Calculated properties

formula; system; method; shortest bond from adsorbate Br to surface Ru [Å]
Br₂ on the 0.25 ML hcp-O (2×2) precovered Ru(0001) surface; coverage 0.99 per nm², reacted: split into 2 × Br (on Ru), 1 Br-Br bond opened; r2SCAN+rVV10; 2.58